Task: estimate the HSE06 result for the iridium interstitial in zinc-blende gallium monoarsenide [F-43m, no. 216] (global-minimum configuration found for each charge state) (remark: the spin is unsure).
Answer: change in defect formation energy at -1.5% volumetric strain under hydrostatic deformation, charge state +1, Fermi level at the VBM 132 meV, change in defect formation energy at +1.5% volumetric strain under hydrostatic deformation, charge state +1, Fermi level at the VBM -126 meV, change in defect formation energy at -2% biaxial strain in the (001) plane, most favorable orientation, charge state +1, Fermi level at the VBM 164 meV, change in defect formation energy at +2% biaxial strain in the (001) plane, most favorable orientation, charge state +1, Fermi level at the VBM -140 meV, formation energy at -1% strain under [110] uniaxial stress relative to the unstrained crystal, charge state +1, energetically most favourable orientation, Fermi level at the valence band maximum 52 meV and formation energy at +1% strain under [110] uniaxial stress relative to the unstrained crystal, charge state +1, energetically most favourable orientation, Fermi level at the valence band maximum -58 meV

Q: What does HSE06 give for a lanthanum–vacancy defect pair (La_Hf–V_O) in ordered Hf₀.₅Zr₀.₅O₂ [Pc, no. 7] (chemically ordered alloy, most stable configuration at every charge state) (remark: not checked against measurements)?
A: The change in defect formation energy at -1.5% volumetric strain under hydrostatic deformation, charge state +1, Fermi level at the VBM is 176 meV, the change in defect formation energy at +1.5% volumetric strain under hydrostatic deformation, charge state +1, Fermi level at the VBM is -186 meV, the change in defect formation energy at -2% biaxial strain in the (001) plane for charge state +1, with the Fermi level at the VBM is 222 meV, the change in defect formation energy at +2% biaxial strain in the (001) plane for charge state +1, with the Fermi level at the VBM is -284 meV, the formation energy change ΔE_form at the VBM for defect charge +1 (uniaxial stress ∥ [100], -1% strain) is 79 meV and the formation energy change ΔE_form at the VBM for defect charge +1 (uniaxial stress ∥ [100], +1% strain) is -82 meV.

Task: estimate the HSE06 result for a silicon–tantalum defect pair (Si_Hf–Ta_Hf) in HfO₂ (hafnium dioxide) [Pca2₁, no. 29] (global-minimum configuration found for each charge state) (remark: not checked against measurements).
Answer: change in defect formation energy at -1.5% volumetric strain under hydrostatic deformation, charge state -1, Fermi level at the VBM 48 meV, change in defect formation energy at +1.5% volumetric strain under hydrostatic deformation, charge state -1, Fermi level at the VBM -55 meV, change in defect formation energy at -2% biaxial strain in the (001) plane for charge state -1, with the Fermi level at the VBM 221 meV, change in defect formation energy at +2% biaxial strain in the (001) plane for charge state -1, with the Fermi level at the VBM -356 meV, formation energy change ΔE_form at the VBM for defect charge -1 (uniaxial stress ∥ [100], -1% strain) 43 meV and formation energy change ΔE_form at the VBM for defect charge -1 (uniaxial stress ∥ [100], +1% strain) -62 meV

Task: estimate the HSE06 result for a substitutional phosphorus impurity at the silicon site next to a substitutional vanadium impurity at the silicon site in 4H-carborundum [P6₃mc, no. 186] (global-minimum configuration found for each charge state) (remark: the pair may not be bound; not checked against measurements).
Answer: change in defect formation energy at -1.5% volumetric strain under hydrostatic deformation, charge state +2, Fermi level at the VBM -13 meV, change in defect formation energy at +1.5% volumetric strain under hydrostatic deformation, charge state +2, Fermi level at the VBM 12 meV, change in defect formation energy at -2% biaxial strain in the (001) plane for charge state +2, with the Fermi level at the VBM 189 meV, change in defect formation energy at +2% biaxial strain in the (001) plane for charge state +2, with the Fermi level at the VBM 119 meV, formation energy at -1% strain under [100] uniaxial stress relative to the unstrained crystal, charge state +2, energetically most favourable orientation, Fermi level at the valence band maximum 129 meV and formation energy at +1% strain under [100] uniaxial stress relative to the unstrained crystal, charge state +2, energetically most favourable orientation, Fermi level at the valence band maximum 43 meV